r2SCAN+rVV10 run on KBr2Cl (space group C2/m, No. 12) finished: low-frequency dielectric constant = 32.2
DD-r2SCANH with spin-orbit coupling run on AgBrF4 (space group C2/m, No. 12) finished: calculated E_gap = 5.05 eV
r²SCAN run on Li4BN5 (space group R-3m, No. 166) finished: volume per atom = 11.7 Å^3/atom
G₀W₀@r2SCAN (with r2SCAN's spin-orbit coupling added) run on Tl3RbI4 (space group Pm-3m, No. 221) finished: calculated minimum direct band gap (G0W0+SOC) = 3.20 eV, smallest vertical gap minus band gap by single-shot GW including spin-orbit effects = 0.00 eV
r²SCAN run on AuLu2 (space group Pnma, No. 62) finished: solar absorption efficiency of a flat surface = 47 %, plasmonic quality factor −ε_1/ε_2 at 633 nm = 0.00, reflectance R at λ = 633 nm = 53 %, visible light transmission (VLT) at 10 nm film thickness = 27 %
r²SCAN run on SnAlCu6 (space group Pmm2, No. 25) finished: magnetic moment = 0.00 μB per atom
r2SCAN, at 300 K with vibrations run on RuMgSb (space group P4/nmm, No. 129) finished: r2SCAN volume at 300 K including vibrational effects = 19.75 Å^3/atom
r²SCAN run on Os4RuFe (space group P-6m2, No. 187) finished: degree of current spin polarization (negative when minority-spin dominated) = 0.0 %, smallest unscreened plasma frequency for any polarisation direction = 4.10 eV, max. eigenvalue of the ω_p tensor = 5.87 eV, resistivity–mean free path product = 9.4 10⁻¹⁶ Ω m², product of bulk resistivity and mean free path along the most favourable axis = 7.9 10⁻¹⁶ Ω m², resistivity scaling figure of merit ρ_0 × λ (worst axis) = 15.0 10⁻¹⁶ Ω m²
r²SCAN run on Li9B18P (space group Amm2, No. 38) finished: density = 1.90 g cm⁻³, decomposition energy ΔE_d (compound minus competing phases) = 49 meV atom⁻¹, cohesive energy = 4.91 eV per atom
r²SCAN run on Cd5Se4I2 (space group P-4m2, No. 115) finished: electronic contribution to the dielectric constant from r2SCAN = 5.59
r2SCAN+rVV10 run on La2CBr2 (space group P-3m1, No. 164) finished: magnetic moment = 0.00 μB per atom
r²SCAN run on Li3RhPd (space group R-3m) finished: density = 5.61 g cm⁻³, decomposition energy ΔE_d (compound minus competing phases) = 27 meV atom⁻¹, cohesive energy = 3.10 eV per atom, DOS(E_F) = 0.36 per eV per atom
r²SCAN run on PbPdK (space group P4/nmm, No. 129) finished: volume per atom = 30.9 Å^3/atom
r²SCAN run on NiFeLuH6 (space group F-43m, No. 216) finished: density = 7.44 g cm⁻³, cohesive energy = 3.30 eV per atom
LDA run on AgBr2 (space group C2/m, No. 12) finished: volume per atom = 25.3 Å^3/atom
GGA-PBEsol run on InTlCu (space group F-43m, No. 216) finished: ω_log = 8.9 meV, defect-free London length λ_L = 28 nm, superconducting coherence length in the clean limit = 7326 nm, electron–phonon coupling constant times mean square phonon energy = 48 meV²
G₀W₀@r2SCAN run on CsSb3Te2 (space group P-3m1, No. 164), start: r²SCAN finished: lowest direct QP gap from one-shot GW starting from r2SCAN = 0.66 eV, energy of the minimum direct gap above E_g in r²SCAN-based G₀W₀ = 0.02 eV
r²SCAN run on Hg2As3Cl (space group C2/c) finished: optical dielectric constant = 10.90
r²SCAN run on ReWB (space group Ima2, No. 46) finished: density = 17.77 g cm⁻³, cohesive energy = 7.50 eV per atom, DOS(E_F) = 0.479 per eV per atom
r²SCAN run on InPb (space group R-3m) finished: logarithmic average phonon frequency ω_log in r2SCAN = 4.1 meV, London magnetic penetration depth of the defect-free crystal from r2SCAN = 38 nm, ξ_0 (clean limit, r2SCAN) = 87 nm, superconducting gap variation over the Fermi surface (r2SCAN) = 28 %, λ⟨ω²⟩ (r2SCAN) = 49 meV²
LDA run on NbSeS (space group P6_3mc, No. 186) finished: volume per atom = 18.9 Å^3/atom
G₀W₀@r2SCAN (with r2SCAN's spin-orbit coupling added) run on TlCl3 (thallium trichloride) (space group I4/mmm, No. 139) finished: calculated minimum direct band gap (G0W0+SOC) = 4.35 eV, smallest vertical gap minus band gap by single-shot GW including spin-orbit effects = 0.07 eV
strained cells' stresses (r2SCAN+rVV10) run on K2RbP (space group Fm-3m, No. 225), temperature: 600, carriers: holes, doping: 21 finished: longitudinal modulus used as AMSET input = 34 GPa
r²SCAN run on Ti3PO2 (space group P-3m1) finished: bandwidth of hyperbolic dispersion = 0.00 eV, chroma = 8, CIE 1976 lightness (L*) = 85, a* (redness/greenness) = 0.00, colour coordinate b* = 8, plasma energy (minimum over polarisation directions) = 2.22 eV
HSE run on NaKB2O4 (space group R32, No. 155) finished: calculated E_gap = 5.85 eV
GGA-PBE run on Hf2KN3 (space group I4/mmm, No. 139) finished: E_form = -1.34 eV per atom
r²SCAN run on SnInIr (space group F-43m, No. 216) finished: calculated E_gap = 0.00 eV
r²SCAN run on TlNa2As (space group Fm-3m, No. 225) finished: volume per atom = 23.7 Å^3/atom
r2SCAN+rVV10 run on Ag3IBr3Cl (space group C2/m, No. 12) finished: volume per atom = 26.5 Å^3/atom
the Bethe-Salpeter equation (on r2SCAN's bands) run on CsSb4O6Cl (space group P6/mmm) finished: E_b^BSE (lowest singlet exciton) = 0.762 eV, energy separation from S_1 to the first bright excitonic state = 173 meV, energy of the first non-dark singlet exciton relative to the lowest singlet = 173 meV, total oscillator strength of the lowest bright exciton = 5.04 per nm³, polarization-maximized oscillator strength of the lowest bright excitonic transition = 7.6 per nm³, E(S_1) − E(T_1) = 618.3 meV
r²SCAN run on SrAg2O2 (space group I4_1/amd, No. 141) finished: volume per atom = 16.7 Å^3/atom
r2SCAN+rVV10 run on Tb4N2Se3 (space group C2/m, No. 12) (remark: 4f moments left out) finished: magnetic moment = 0.00 μB per atom